formula & symmetry & system & functional & result \\
\hline
RhPdGa & No. 107 & (110) surface, 12.3 Å thick layer & r²SCAN & average nearest-neighbor distance ⟨d_NN⟩ 2.516 Å; slab thickness between the outermost nuclei 10.61 Å; shortest interatomic distance d_min 2.435 Å \\
SrCaZnAs2 & Cmc21 & (010) surface, 8.2 Å film & HSE06 & average nearest-neighbor distance ⟨d_NN⟩ 2.724 Å; slab thickness between the outermost nuclei 6.293 Å; shortest interatomic distance d_min 2.485 Å \\
Zr₃Ti₂Zn & - & (110)-oriented slab, ~9 Å thick, outermost Ti replaced by V & PBEsol & average nearest-neighbor distance ⟨d_NN⟩ 2.778 Å; thickness between the outermost atoms 6.540 Å; distance from a substituent to the closest unsubstituted atom of the slab 2.701 Å \\
SnPtSe₄ & No. 12 & freestanding sheet, 1-layer & r2SCAN+rVV10 & average nearest-neighbor distance ⟨d_NN⟩ 2.551 Å; thickness between the outermost atoms 3.010 Å; unit-cell edge length a 3.759 Å; unit-cell parameter b 6.494 Å \\